DFT results

(101)-oriented alpha-cristobalite SiO2 with 4.9 Q3 Si-OH surface sites per nm², those unreacted O-H bonds that were held in place (4 per cell) around the step O-H* + SiMe3(NC4H8) → O-SiMe2(NC4H8)* + CH4, A_cell = 1.6 nm² by finite-field PBEsol (remark: not checked against measurements; the product may have lower forms; each bond is taken as a local mode) → ΣI_IR of their stretches (after the step, E ∥ surface normal) 19 km/mol
otherwise H-terminated Si(110), those unreacted Si-H bonds that were held in place (7 per cell) around the step AsH3(g) → AsH2* + H* (at two bonded surface atoms (bare Ge and bare Ge)), A_cell = 1.3 nm² by finite-field PBEsol (remark: not checked against measurements; the product may have lower forms; each bond is taken as a local mode) → ΣI_IR of their stretches (after the step, E ∥ surface normal) 41 km/mol
hydroxylated m-HfO2(001) with 7.6 bridging OH/nm², those unreacted O-H bonds that were held in place (2 per cell) around the step O-H* + MoO2Cl2 → O-MoO2Cl* + HCl, A_cell = 1.1 nm² by finite-field PBEsol (remark: not checked against measurements; the product may have lower forms; each bond is taken as a local mode) → ΣI_IR of their stretches (after the step, E ∥ surface normal) 19 km/mol
hydroxylated α-Al2O3(0001), with 15.3 bridging OH per nm², those unreacted O-H bonds that were held in place (15 per cell) around the step O-SiMe3* + Al2Me6 → O-Al2Me5* + SiMe4 (earlier: SiMe3(NMe2) binds at O-H and loses NMe2 as HNMe2), 1.4 nm² cell by finite-field PBEsol (remark: not checked against measurements; each bond is taken as a local mode) → total IR intensity of their stretching modes before the reaction step (electric field normal to the surface) 61 km/mol